| Compound | Space group | Case | Theory | Remark | Result |
|---|---|---|---|---|---|
| titanium aluminum nitride (Ti₂AlN) | R-3m | - | r2SCAN | - | E_f -1.2 eV per atom |
| TaTiFe4 | F-43m | on the lattice of HfTiFe4 | r2SCAN+rVV10 | doubtful | calculated E_g 0.0 eV |
| La-Zn-Ga compound LaZnGa₃ | I4mm | - | PBEsol | - | near-Fermi-level density of states (DOS, window half-width ≈ 0.2 eV) 0.252 states/eV per atom; G_Hill 38.03 GPa; isotropic Young's modulus in the Voigt–Reuss–Hill (VRH) scheme 98.32 GPa; elastic tensor component C11 111.9 GPa; elastic tensor component C12 51.72 GPa; elastic tensor component C13 67.34 GPa |
| Zn₇CdS₅Se₃ | P3m1 | - | PBEsol | - | minimum optical phonon frequency ω_min at the Γ point (imaginary modes negative) 25.12 cm-1 |